alpha-quartz silica, Sb_Si, charge 0, spin 1/2, about C1 symmetry, nucleus: Si with 4 O at 1.61 to 1.62 Å, 3.34 Å from the atom with the most spin / PBEsol on HSE06 geometries (remark: the isotropic part lacks core polarization) / isotropic ²⁹Si hyperfine coupling a: -17.0 MHz / axial ²⁹Si hyperfine coupling b (A∥ = a + 2b): -1.08 MHz
a (001) superlattice of rock-salt SrO and BaO, 3 and 1 cation planes in turn, stress-free, space group P4/mmm, pseudocubic axes a ≤ b, single domain at 0 K and fixed strain / DFT (LDA) (remark: not checked against measurements) / permittivity between fields of ±1 MV/cm (normal to the layers): 72.8 / polarization induced by 1 MV/cm (normal to the layers): 6.36 μC/cm² / energy density stored at 1 MV/cm (normal to the layers): 1.94 J/cm³
first intermediate of Si-N bond cleavage by HF in the silicon nitride cluster model Si(NH2)2F-NHSiH3 in water, 3 further explicit waters, etchant at 1 mol/L, associative path; at this point: adduct / ωB97M-V/SMD//B3LYP-D4 / Si-N Wiberg bond order (bond to the leaving group): 0.77 / intrinsic atomic orbital charge on the central Si: 1.86 e / intrinsic atomic orbital charge on the leaving N: -1.19 e
tetragonal (P42/nmc) Hf0.25Zr0.75O2 with uncompensated O vacancies on 1.56% of the O sites, fully relaxed Zr24Hf8O63 supercell, one special quasi-random structure / r2SCAN+rVV10 (remark: this method missed its lab check) / energy relative to the polar Pca21 phase: 37.5 meV per formula unit
amorphous Si3N4 with 4.3×10¹⁴ cm⁻² NH2 and 4.3×10¹⁴ cm⁻² NH, reaction N-[C2H6ClSi]* + Ru(EtCp)2 → N-Ru(EtCp)* + [C2H6ClSi]EtCp (Ru(EtCp)2 = bis(ethylcyclopentadienyl)ruthenium) at a full inhibitor layer of dichlorodimethylsilane (bound by SiMe2Cl2 + H* → SiC2H6Cl* + HCl; 2.6 per nm²), less one molecule per cell,, 1.16 nm² supercell / ωB97M-V//r2SCAN+rVV10 (remark: not checked against measurements; from a constrained structure, not a true saddle; its edge-sharing tetrahedra may be unusually reactive; one patch of a glass that a learned potential made; the slab has a lower form) / transition-state energy (relative to the separated reactants): 5.19 eV / activation barrier (from the adsorbed state): 6.27 eV
InGaZnO4 (amorphous), Zn atom (bonded to 4 O; 3.11 Å from the defect) at an O vacancy holding one H (charge +1; as H on metal; the missing O was bonded to 1 In and 2 Ga; nearest metals Ga at 1.9 Å, Ga at 2.1 Å, In at 2.3 Å, Zn at 2.8 Å and Zn at 3.1 Å) / HSE06 on r2SCAN geometries (remark: such values missed their lab check; a learned potential made the glass; includes a lasting rearrangement of the glass) / quadrupole coupling C_Q of ⁶⁷Zn: -27.0 MHz
CH2CH adsorbate on NbSi2(10-12), Si-terminated / rev-vdW-DF2 / net Bader charge on the adsorbate: -1.22 e / work function change on adsorption (one adsorbate per 1.53 nm²): -0.28 eV / highest harmonic wavenumber of the adsorbate: 3043 cm-1
BCl3 on the fluorinated (001) surface of monoclinic HfO2 carrying 7.6 bridging F atoms per nm², undissociated, 0.95 molecules/nm² / r2SCAN+rVV10 (remark: partly dissociated, with a bond stretched by over 18%; one of several forms of this termination; the surface is metastable, as it has a lower form) / deformation energy of the surface: 0.94 eV / deformation energy of the adsorbate: 2.19 eV / interaction energy of the deformed adsorbate and surface: -4.59 eV / nonlocal dispersion term of the adsorption energy: -0.41 eV / zero-point energy change on adsorption: 0.03 eV / highest harmonic wavenumber of the adsorbate: 971 cm-1
dipolar dissociation (DD) channel e⁻ + RuH(PF3)4 → [PF3]⁻ + [RuH(PF3)3]⁺ + e⁻ (gas phase) / B2GP-PLYP-D3(BJ)//ωB97X-D3(BJ) (remark: not checked against measurements) / thermochemical threshold energy at 0 K: 9.63 eV
3C-silicon carbide, Ga_Si, defect charge -1, concentration 1e20 cm⁻³, carrier-phonon scattering not included / PBEsol (partly with r2SCAN force constants) + T-matrix and Boltzmann transport (remark: the same calculation in r2SCAN missed its lab check on dopants that give free carriers; the defect's scattering is probably a little low; may not be converged in the phonon mesh) / reduction of the lattice thermal conductivity at 300 K: 52 % / added thermal resistivity at 300 K: 2.2 m K/kW
Al_3/TiN(100) (clean surface), most stable structure located, not reacted with the substrate / DFT-PBEsol (remark: the same calculation in r2SCAN+rVV10 missed its lab check) / binding energy per atom against isolated adatoms (positive if bound): 0.49 eV / energy to detach one atom as an isolated adatom: 0.64 eV / energy per atom relative to the bulk metal: 0.51 eV / binding energy per atom against free atoms (positive if bound): 3.30 eV
monoclinic ZrO2(-111) hydroxylated to 4.5 bridged OH groups/nm², C atom (in C3H7Cl2Si; bonded to 2 H, C and Si) of reacted Si(nPr)Cl3 (split into C3H7Cl2Si (on O and Zr) and Cl (on Zr)), surface coverage 0.75 nm⁻² / r2SCAN+rVV10 (remark: other products may be lower) / shortest bond length C-H: 1.09 Å / longest bond length C-H: 1.10 Å / bond length C-C: 1.53 Å / bond length C-Si: 1.89 Å / height above the adsorbate-free surface's top heavy atom: 2.8 Å
amorphous In-Zn oxide (In:Zn = 1:1), O atom (neighbours Zn at 1.95 Å (which has 4 O), Zn at 1.97 Å (5 O), Zn at 2.16 Å (5 O), In at 2.17 Å (6 O)), defect-free, quenched sample 3, 1 eV broadening, energy scale calibrated to ZnO's measured peak / r2SCAN with half a core hole (remark: such values missed their lab check; a learned potential made the glass) / onset of the O K-edge absorption (where the cross-section reaches 0.25 Mb): 531.16 eV / centroid of the O K-edge absorption (over 528 to 548 eV): 538.71 eV / peak energy of the O K-edge absorption (1st of 3 peaks): 534.5 eV / peak energy of the O K-edge absorption (2nd of 3 peaks): 537.9 eV / peak energy of the O K-edge absorption (3rd of 3 peaks): 541.1 eV
bare Cu(111) substrate, ordered monolayer of the alkyne C6H10 (R-C≡CH → RCC* + ½ H2, R = butyl), coverage 4.55 molecules nm⁻², 1 per surface cell / r2SCAN+rVV10 on rev-vdW-DF2 geometries (remark: this kind of calculation missed its lab check; such changes were mostly too negative) / change in work function on coating: -2.11 eV
gaseous SiH3(NMe2), name: (dimethylamino)silane / B2GP-PLYP-D3(BJ)//ωB97X-D3(BJ) (remark: not checked against measurements) / vertical ionization energy: 8.53 eV / adiabatic ionization energy: 8.04 eV
In-Ga-Zn oxide (amorphous, 1:3:6 metal atomic ratio), Zn atom (bonded to 5 O; 3.97 Å from the defect) at an O vacancy holding two H (charge +2; as one H on metal and a hydroxyl; the missing O was bonded to 1 Ga and 3 Zn; nearest metals Ga at 1.7 Å, Zn at 2.0 Å, Zn at 2.1 Å, Zn at 2.4 Å and Ga at 3.3 Å) / DFT-r2SCAN (remark: not checked against measurements; a learned potential made the glass; includes a lasting rearrangement of the glass; without the cell's charged background, about 0.2 eV higher per unit of positive charge; with the core hole its sign may differ) / initial-state Zn 1s binding-energy shift (relative to its element's mean in the defect-free film): 0.39 eV / initial-state Zn 1s binding-energy shift (relative to the same atom without the defect): 0.45 eV